{"compound": "the gas-phase protolysis Mo(CH2CHCH2)Cp(CO)2 + N2H4 → Mo(NH2NH)Cp(CO)2 + CH3CHCH2", "method": "transition-state theory with Eckart tunneling on ωB97M-V//ωB97X-D3(BJ)", "remark": "this method missed its lab check on rates", "log10(k_∞/cm³ molecule⁻¹ s⁻¹) at 100 °C": -30.7, "log10(k_∞/cm³ molecule⁻¹ s⁻¹) at 200 °C": -27.2, "log10(k_∞/cm³ molecule⁻¹ s⁻¹) at 300 °C": -25.0, "log10(k_∞/cm³ molecule⁻¹ s⁻¹) at 400 °C": -23.3}
{"compound": "the gas-phase oxidative addition Mo(CO)5 + HCl → MoHCl(CO)5", "method": "transition-state theory with Eckart tunneling on PW6B95-D3(BJ)//ωB97X-D3(BJ)", "remark": "the same calculation in ωB97M-V missed its lab check on rates; part of the path wasn't followed, so the barrier may be higher; overstated, as the saddle lies below the reactants; may be far slower at low pressure", "log10(k_∞/cm³ molecule⁻¹ s⁻¹) at 100 °C": -12.9, "log10(k_∞/cm³ molecule⁻¹ s⁻¹) at 200 °C": -12.9, "log10(k_∞/cm³ molecule⁻¹ s⁻¹) at 300 °C": -12.8, "log10(k_∞/cm³ molecule⁻¹ s⁻¹) at 400 °C": -12.7}
{"compound": "gas-phase addition Ta((CH3)3CN)(N(CH3)2)3 + H2 → TaH((CH3)3CNH)(N(CH3)2)3", "method": "transition-state theory with Eckart tunneling on PBE0-D3(BJ)//ωB97X-D3(BJ)", "remark": "not checked against measurements; may be far slower at low pressure", "log10(k_∞/cm³ molecule⁻¹ s⁻¹) at 100 °C": -25.5, "log10(k_∞/cm³ molecule⁻¹ s⁻¹) at 200 °C": -22.8, "log10(k_∞/cm³ molecule⁻¹ s⁻¹) at 300 °C": -20.9, "log10(k_∞/cm³ molecule⁻¹ s⁻¹) at 400 °C": -19.5}
{"compound": "the gas-phase reaction HCl + cyclo[OSiH2OSiH2] → HOSiH2OSiH2Cl", "system": "second reactant: a molecular model of a siloxane ring of two Si; surface modeled: silica", "method": "transition-state theory with Eckart tunneling on PW6B95-D3(BJ)//ωB97X-D3(BJ)", "remark": "not checked against measurements; part of the path wasn't followed, so the barrier may be higher", "log10(k_∞/cm³ molecule⁻¹ s⁻¹) at 100 °C": -17.9, "log10(k_∞/cm³ molecule⁻¹ s⁻¹) at 200 °C": -16.7, "log10(k_∞/cm³ molecule⁻¹ s⁻¹) at 300 °C": -16.0, "log10(k_∞/cm³ molecule⁻¹ s⁻¹) at 400 °C": -15.4}